Calculations on SrBiMn2O6 (I4mm) with r2SCAN yield a width of the hyperbolic range of photon energy of 0.00 eV, a chroma C* of 17, a lightness L* of 40.5, a redness a* of 15, a yellowness b* of -8 and a least plasma energy over polarisations of 3.20 eV.